First-principles data

PBE predicts that a RuCoNi(11-20) slab in P3m1, #156 (3.9 Å film) has an average distance from each atom to its closest neighbor of 2.385 Å, a separation of the film's two opposite outermost atomic planes of 2.433 Å and a shortest interatomic distance of 2.272 Å.

PBEsol gives the (110) surface of HfZrN2 in P4/mmm (6.8 Å film) an average distance from each atom to its closest neighbor of 2.199 Å, a separation of the film's two opposite outermost atomic planes of 4.753 Å and a shortest interatomic distance of 2.119 Å.